Simulation summary

AlEt3 adsorbed on chlorinated monoclinic HfO2(-111), with 2.3 terminal Cl and 6.9 bridging Cl per nm², intact molecule, surface coverage 0.76 nm^-2 by r²SCAN+rVV10 => shortest Al-Cl bond length between adsorbate and surface 2.59 Å, largest change in Al-C bond length on adsorption 0.023 Å